DFT results

## diamond cubic Si, substitutional Pb atom, Δμ_i = 0 for all elements, relative to the elemental phases
r²SCAN with HSE06 band edges results
remark: not checked against measurements
energy of defect formation with the Fermi level at the gap centre: 1.40 eV
lowest-formation-energy charge state at midgap: 0.00 e

## ZrO2 (P42/nmc), Hf on Zr's site, with the pure elements as reservoirs
rev-vdW-DF2 with HSE06 band edges results
remark: not checked against measurements
energy of defect formation with the Fermi level at the gap centre: -0.06 eV
lowest-formation-energy charge state at midgap: 0.00 e

## Cu2O (Pn-3m), interstitial Na, with the pure elements as reservoirs
DFT-HSE06 results
remark: a lower state may be missing; not checked against measurements
energy of defect formation with the Fermi level at the gap centre: 0.95 eV
lowest-formation-energy charge state at midgap: 1 e
defect formation energy of the +1 charge state for E_F at the valence band edge: -0.07 eV
defect formation energy of the 0 charge state for E_F at the valence band edge: 1.65 eV

## alpha-GeTe, Cl-for-Te substitution, Δμ_i = 0 for all elements, relative to the elemental phases
DFT-HSE06 results
remark: not checked against measurements
energy of defect formation with the Fermi level at the gap centre: 0.02 eV
lowest-formation-energy charge state at midgap: 1 e
defect formation energy of the +1 charge state for E_F at the valence band edge: -0.35 eV

## SnZn2O4 (P4_122), Y-for-Zn substitution, substitutional on Wyckoff site 4c, surrounded by 4 oxygen atoms at a mean 1.99 Å, atoms taken from and returned to the pure elements
r²SCAN with HSE06 band edges results
remark: not checked against measurements
energy of defect formation with the Fermi level at the gap centre: -5.55 eV
lowest-formation-energy charge state at midgap: 1 e

## trigonal Te, substitutional Cl atom, Δμ_i = 0 for all elements, relative to the elemental phases
DFT-HSE06 results
remark: an unsure finite-size correction; not checked against measurements
energy of defect formation with the Fermi level at the gap centre: 0.06 eV
lowest-formation-energy charge state at midgap: 1 e
defect formation energy of the +1 charge state for E_F at the valence band edge: -0.31 eV
defect formation energy of the 0 charge state for E_F at the valence band edge: 0.07 eV
defect formation energy of the -1 charge state for E_F at the valence band edge: 0.53 eV

## CuAu-ordered AlGaAs2, Mo-for-Al substitution, ordered compound, μ_i set to the pure elements
DFT-HSE06 results
remark: a hybrid suits this metal reservoir poorly; not checked against measurements
energy of defect formation with the Fermi level at the gap centre: 3.11 eV
lowest-formation-energy charge state at midgap: 1 e
defect formation energy of the +1 charge state for E_F at the valence band edge: 2.19 eV
defect formation energy of the 0 charge state for E_F at the valence band edge: 3.15 eV
defect formation energy of the -1 charge state for E_F at the valence band edge: 4.73 eV

## zinc-blende GaAs (F-43m), I on As's site, with the pure elements as reservoirs
DFT-HSE06 results
remark: not checked against measurements
energy of defect formation with the Fermi level at the gap centre: 1.72 eV
lowest-formation-energy charge state at midgap: 2 e
defect formation energy of the +2 charge state for E_F at the valence band edge: 0.36 eV

## rutile MgF2 (P42/mnm), O on F's site, with the pure elements as reservoirs
rev-vdW-DF2 with HSE06 band edges results
remark: not checked against measurements
energy of defect formation with the Fermi level at the gap centre: 4.01 eV
lowest-formation-energy charge state at midgap: 0.00 e

## HfZrO4 (P21), Ge on Zr's site, an ordered alloy, with the pure elements as reservoirs
r²SCAN with HSE06 band edges results
remark: not checked against measurements
energy of defect formation with the Fermi level at the gap centre: 6.99 eV
lowest-formation-energy charge state at midgap: 0.00 e

## romarchite (SnO), Pt-for-Sn substitution, Δμ_i = 0 for all elements, relative to the elemental phases
r²SCAN+rVV10 with HSE06 band edges results
remark: an unsure finite-size correction; not checked against measurements
energy of defect formation with the Fermi level at the gap centre: 2.93 eV
lowest-formation-energy charge state at midgap: 0.00 e

## cubic ZnSe, P-for-Zn substitution, Δμ_i = 0 for all elements, relative to the elemental phases
DFT-HSE06 results
remark: not checked against measurements
energy of defect formation with the Fermi level at the gap centre: 3.78 eV
lowest-formation-energy charge state at midgap: 1 e
defect formation energy of the +3 charge state for E_F at the valence band edge: 1.86 eV
defect formation energy of the +2 charge state for E_F at the valence band edge: 2.13 eV
defect formation energy of the +1 charge state for E_F at the valence band edge: 2.57 eV
defect formation energy of the 0 charge state for E_F at the valence band edge: 4.11 eV

## wurtzite GaN (P6_3mc), Ni in an interstitial position, Δμ_i = 0 for all elements, relative to the elemental phases
rev-vdW-DF2 with HSE06 band edges results
remark: a lower state may be missing; not checked against measurements
energy of defect formation with the Fermi level at the gap centre: 4.39 eV
lowest-formation-energy charge state at midgap: 1 e

## Si2ON2 (Cmc2_1), In-for-Si substitution, Δμ_i = 0 for all elements, relative to the elemental phases
rev-vdW-DF2 with HSE06 band edges results
remark: not converged with the cell's size; not checked against measurements
energy of defect formation with the Fermi level at the gap centre: 4.23 eV
lowest-formation-energy charge state at midgap: -1 e

## fluorite CaF2, Ge-for-Ca substitution, Δμ_i = 0 for all elements, relative to the elemental phases
DFT-HSE06 results
remark: not checked against measurements
energy of defect formation with the Fermi level at the gap centre: 6.65 eV
lowest-formation-energy charge state at midgap: 0.00 e
defect formation energy of the +2 charge state for E_F at the valence band edge: -1.69 eV
defect formation energy of the 0 charge state for E_F at the valence band edge: 6.65 eV
defect formation energy of the -1 charge state for E_F at the valence band edge: 14.66 eV
defect formation energy of the -2 charge state for E_F at the valence band edge: 22.89 eV

## alpha-GeSe, Al-for-Ge substitution, Δμ_i = 0 for all elements, relative to the elemental phases
rev-vdW-DF2 with HSE06 band edges results
remark: not checked against measurements
energy of defect formation with the Fermi level at the gap centre: -0.12 eV
lowest-formation-energy charge state at midgap: -1 e

## PbZrO3 (Pbam), Al on Pb's site, on the 4h site with 8 O neighbours at a mean 2.73 Å, with the pure elements as reservoirs
DFT-HSE06 results
remark: a lower state may be missing; not checked against measurements
energy of defect formation with the Fermi level at the gap centre: -2.62 eV
lowest-formation-energy charge state at midgap: 1 e
defect formation energy of the +1 charge state for E_F at the valence band edge: -4.57 eV
defect formation energy of the 0 charge state for E_F at the valence band edge: -0.83 eV
defect formation energy of the -1 charge state for E_F at the valence band edge: 3.00 eV

## cubic Sc2O3 (Ia-3), As-for-O substitution, Δμ_i = 0 for all elements, relative to the elemental phases
rev-vdW-DF2 with HSE06 band edges results
remark: not checked against measurements
energy of defect formation with the Fermi level at the gap centre: 8.09 eV
lowest-formation-energy charge state at midgap: 1 e

## rutile SnO2 (P42/mnm), Rh on Sn's site, with the pure elements as reservoirs
r²SCAN with HSE06 band edges results
remark: not checked against measurements
energy of defect formation with the Fermi level at the gap centre: 3.41 eV
lowest-formation-energy charge state at midgap: 0.00 e

## alpha-Al2O3 (R-3c), Si-for-O substitution, Δμ_i = 0 for all elements, relative to the elemental phases
r²SCAN with HSE06 band edges results
remark: an unsure finite-size correction; not checked against measurements
energy of defect formation with the Fermi level at the gap centre: 11.88 eV
lowest-formation-energy charge state at midgap: 4 e

## diamond-cubic Ge (Fd-3m), substitutional Ti atom, Δμ_i = 0 for all elements, relative to the elemental phases
rev-vdW-DF2 with HSE06 band edges results
remark: an unsure finite-size correction; not checked against measurements
energy of defect formation with the Fermi level at the gap centre: 1.23 eV
lowest-formation-energy charge state at midgap: 0.00 e

## sphalerite (ZnS), Sb-for-S substitution, Δμ_i = 0 for all elements, relative to the elemental phases
DFT-HSE06 results
remark: not checked against measurements
energy of defect formation with the Fermi level at the gap centre: 3.62 eV
lowest-formation-energy charge state at midgap: -1 e
defect formation energy of the +3 charge state for E_F at the valence band edge: 2.43 eV
defect formation energy of the +2 charge state for E_F at the valence band edge: 2.65 eV
defect formation energy of the +1 charge state for E_F at the valence band edge: 2.89 eV
defect formation energy of the 0 charge state for E_F at the valence band edge: 3.78 eV

## anatase TiO2, La-for-Ti substitution, Δμ_i = 0 for all elements, relative to the elemental phases
rev-vdW-DF2 with HSE06 band edges results
remark: not converged with the cell's size; not checked against measurements
energy of defect formation with the Fermi level at the gap centre: 3.14 eV
lowest-formation-energy charge state at midgap: -1 e

## antimonselite (Sb2Se3), C-for-Sb substitution, substitutional on Wyckoff site 4c, surrounded by 5 selenium atoms at a mean 2.84 Å, atoms taken from and returned to the pure elements
r²SCAN+rVV10 with HSE06 band edges results
remark: not checked against measurements
energy of defect formation with the Fermi level at the gap centre: 3.68 eV
lowest-formation-energy charge state at midgap: 1 e

## wurtzite AlN (P6_3mc), Ag in an interstitial position, Δμ_i = 0 for all elements, relative to the elemental phases
r²SCAN with HSE06 band edges results
remark: a lower state may be missing; not checked against measurements
energy of defect formation with the Fermi level at the gap centre: 7.76 eV
lowest-formation-energy charge state at midgap: 1 e

## ferroelectric NbLiO3, Mg-for-Nb substitution, Δμ_i = 0 for all elements, relative to the elemental phases
rev-vdW-DF2 with HSE06 band edges results
remark: not checked against measurements
energy of defect formation with the Fermi level at the gap centre: 4.38 eV
lowest-formation-energy charge state at midgap: -3 e

## GeSi3 (P-4m2), vanadium-for-Si substitution, ordered alloy, Wyckoff position 2g with 2 Si and 2 Ge neighbors at an average distance of 2.38 Å, chemical potentials of the pure elements
rev-vdW-DF2 with HSE06 band edges results
remark: not checked against measurements
energy of defect formation with the Fermi level at the gap centre: 2.54 eV
lowest-formation-energy charge state at midgap: -1 e

## Al7BN8 (Cm), Zn on Al's site, an ordered alloy, on the 4b site with 4 N neighbours at a mean 1.90 Å, with the pure elements as reservoirs
r²SCAN with HSE06 band edges results
remark: not checked against measurements
energy of defect formation with the Fermi level at the gap centre: 3.18 eV
lowest-formation-energy charge state at midgap: -1 e

## tetragonal TiBaO3, Na-for-Ba substitution, Δμ_i = 0 for all elements, relative to the elemental phases
DFT-HSE06 results
remark: the perfect host is probably unstable at 0 K; not checked against measurements
energy of defect formation with the Fermi level at the gap centre: 3.61 eV
lowest-formation-energy charge state at midgap: -1 e
defect formation energy of the +1 charge state for E_F at the valence band edge: 4.07 eV
defect formation energy of the -1 charge state for E_F at the valence band edge: 5.29 eV

## alpha-Ga2O3 (R-3c), Al on Ga's site, with the pure elements as reservoirs
rev-vdW-DF2 with HSE06 band edges results
remark: not checked against measurements
energy of defect formation with the Fermi level at the gap centre: -3.05 eV
lowest-formation-energy charge state at midgap: 0.00 e

## C (Fd-3m), O in an interstitial position, Δμ_i = 0 for all elements, relative to the elemental phases
DFT-HSE06 results
remark: a lower state may be missing; not checked against measurements
energy of defect formation with the Fermi level at the gap centre: 7.23 eV
lowest-formation-energy charge state at midgap: 0.00 e
defect formation energy of the 0 charge state for E_F at the valence band edge: 7.23 eV

## 2H-MoSe2 (P63/mmc), interstitial Cu, with the pure elements as reservoirs
r²SCAN+rVV10 with HSE06 band edges results
remark: a lower state may be missing; not checked against measurements
energy of defect formation with the Fermi level at the gap centre: 1.15 eV
lowest-formation-energy charge state at midgap: 1 e